Computed values

- Ba$_6$Ti$_5$S$_{15}$F (space group C222$_1$): DFT-r2SCAN atomic volume 23.5 Å³ per atom
- Ni$_3$Te$_4$ (space group Fd-3m): DFT-r2SCAN atomic volume 21.6 Å³ per atom
- BaIrCl$_6$ (space group C2/c): r2SCAN+rVV10 atomic volume 26.2 Å³ per atom
- Ti$_4$WPd$_3$ (space group P4/mmm): DFT-r2SCAN atomic volume 15.8 Å³ per atom
- La$_4$Bi$_2$AsTe (space group P2/m): r2SCAN+rVV10 atomic volume 33.8 Å³ per atom
- Sm$_2$HfS$_5$ (space group Pnma): DFT-r2SCAN atomic volume 20.9 Å³ per atom
- Ti6Ni7Zn16 (space group Fm-3m): DFT-r2SCAN atomic volume 13.6 Å³ per atom
- La3Cu2Sn4 (space group C2/m): DFT-r2SCAN atomic volume 26.7 Å³ per atom
- Ta2GeC (space group R3m): DFT-r2SCAN atomic volume 14.1 Å³ per atom
- Cs2AgAl3F12 (space group R-3m): DFT-r2SCAN atomic volume 14.7 Å³ per atom
- K$_3$MoH$_8$ (space group I-42m): DFT-r2SCAN atomic volume 13.7 Å³ per atom
- LiSr$_4$Tm$_3$Se$_8$ (space group R-3m): r2SCAN+rVV10 atomic volume 25.7 Å³ per atom